We ran r2SCAN+U on monoclinic CrV₃O₈ (space group Cm, monoclinic) and found that its B/G ratio is 2.33, its longitudinal elastic wave velocity (v_l) is 8.18 km s⁻¹, its transverse acoustic velocity is 4.28 km s⁻¹, its Debye velocity is 4.79 km s⁻¹, its Debye temperature θ_D is 634 K and its amorphous limit of the lattice thermal conductivity is 1.8 W/m·K.